When a Si dangling bond with C, C, N back bonds plus an extra Br, near the interface of nitrided SiO2 and 4H-SiC(11-20) (0.7 Å into the 4H-SiC from interface 2) is calculated with HSE06 (remark: one site in one model; the site was built around H, so may be tight; a lower structure may be missing; not checked against measurements), the passivation energy (negative if exothermic) relative to molecular Br2, for EF at the 4H-SiC mid-gap is -1.58 eV and the passivation reaction energy (negative if exothermic) from HBr, releasing 1/2 H2, Fermi level at mid-gap of 4H-SiC is -1.04 eV.

When a dangling bond on a Si atom bonded to three N, with Br added, near the interface of SiO2 on Si3N4 (6.8 Å into the amorphous Si3N4 from interface 1) is calculated with HSE06 (remark: one site in one model; the site was built around H, so may be tight; a lower structure may be missing; not checked against measurements), the DFT reaction energy of passivation against Br2 molecules, EF at mid-gap in amorphous Si3N4 (negative values exothermic) is -0.03 eV and the ΔE of the reaction defect + HBr → passivated defect + 1/2 H2 at EF = midgap of amorphous Si3N4 (ΔE < 0 exothermic) is 0.52 eV.